With r2SCAN, we obtain for orthorhombic Cr5Rh6Al [Immm] a shortest Rh–Al bond length of 2.52 Å and a shortest Cr–Rh bond length of 2.56 Å. With r2SCAN, we obtain for triclinic Sc3NbMn8 [P1] a minimum Mn–Mn interatomic distance of 2.49 Å, a shortest Nb–Mn bond length of 2.88 Å and a shortest Sc–Mn bond length of 2.93 Å. With r2SCAN, we obtain for monoclinic HoAuO3 [P2_1/m] a shortest Au–O bond length of 1.99 Å and a shortest Ho–O bond length of 2.29 Å. With r2SCAN, we obtain for LaAuZn2Si [Imm2] a shortest Zn–Si bond length of 2.43 Å, a shortest Au–Si bond length of 2.53 Å and a shortest La–Zn bond length of 3.26 Å. With r2SCAN, we obtain for La3Rh8Bi [R3m] a minimum Rh–Rh interatomic distance of 2.66 Å, a shortest Rh–Bi bond length of 3.05 Å and a shortest La–Rh bond length of 3.11 Å. With r2SCAN, we obtain for trigonal BaZn3(BO3)2F2 [P-3] a shortest B–O bond length of 1.38 Å, a shortest Zn–O bond length of 1.93 Å, a shortest Zn–F bond length of 1.98 Å and a shortest Ba–F bond length of 2.83 Å. With r2SCAN, we obtain for monoclinic KYbP2O7 [P2_1/c] a shortest P–O bond length of 1.50 Å, a shortest Yb–O bond length of 2.17 Å and a shortest K–O bond length of 2.76 Å. Calculations on cubic UPt4Au [F-43m] with r2SCAN yield a minimum Pt–Pt interatomic distance of 2.65 Å, a shortest Pt–Au bond length of 3.12 Å and a shortest U–Pt bond length of 3.13 Å.